Simulation summary

Task: estimate the r2SCAN result for a (001) slab of rocksalt hafnium nitride (11.2 Å film) (remark: doubtful: it includes the strain energy of another functional's geometry).
Answer: γ_surf 1.66 J m⁻²

Q: What does PET-OMat-S (machine-learned potential) give for a (11-20) slab of CoTe (cobalt(II) telluride) (P63/mmc) (7.9 Å film)?
A: The γ_surf is 0.56 J m⁻².

Q: What does PBEsol give for the (10-10) surface of ZrV2N3 (P-3m1) (5.2 Å film)?
A: The γ_surf is 2.26 J m⁻².

Task: estimate the rigid-ion Morse (force field) result for a (100) slab of theta-alumina (22.9 Å film).
Answer: γ_surf 1.73 J m⁻²
In the lab, Al2O3 (phase not stated) shows a mean surface energy of 0.905 J/m² (face).

Task: estimate the PET-OMat-S (machine-learned potential) result for a (101) slab of CoIrSi4 (P4/mmm) (6.4 Å film).
Answer: γ_surf 1.07 J m⁻²

Task: estimate the r2SCAN result for a (001) slab of Ni3Al4 (C2/m) (4.6 Å film) (remark: doubtful: it includes the strain energy of another functional's geometry).
Answer: γ_surf 1.57 J m⁻²

Task: estimate the LDA result for a (11-20) slab of Pb2SSe (R-3m) (4.2 Å film) (remark: doubtful: it includes the strain energy of another functional's geometry).
Answer: γ_surf 0.43 J m⁻²

Q: What does r2SCAN give for the (110) surface of FeCoPtNi (P4mm) (5.5 Å film) (remark: doubtful: it includes the strain energy of another functional's geometry)?
A: The γ_surf is 2.13 J m⁻².

Task: estimate the EAM (force field) result for the (10-10) surface of hcp Ru (P63/mmc) (11.6 Å film).
Answer: γ_surf 2.93 J m⁻²

Task: estimate the PET-OMAD-S (machine-learned potential) result for a (010) slab of ScAlGaN3 (C2/c) (9.3 Å film).
Answer: γ_surf 1.85 J m⁻²

Q: What does optB88-vdW give for the (100) surface of Ti2Si3Ge (C2) (4.2 Å film) (remark: doubtful: it includes the strain energy of another functional's geometry)?
A: The γ_surf is 1.48 J m⁻².

Q: What does PBE give for the (0001) surface of Sr3CrN3 (P63/m) (5.3 Å film) (remark: doubtful)?
A: The γ_surf is 0.58 J m⁻².